Simulation summary

| formula | symmetry | method | result |
|---|---|---|---|
| InPdTe | F4̄3m | r²SCAN | states at the Fermi level per eV per atom of its element (Pd 4d) 0.29; states at the Fermi level per eV per atom of its element (In 5s) 0.27; states at the Fermi level per eV per atom of its element (In 5p) 0.24; states at the Fermi level per eV per atom of its element (Te 5s) 0.090; states at the Fermi level per eV per atom of its element (Te 5p) 0.42 |
| Sc₃Se₂ | R3̄m | r²SCAN | states at the Fermi level per eV per atom of its element (Sc 3d) 0.71; states at the Fermi level per eV per atom of its element (Se 4p) 0.043 |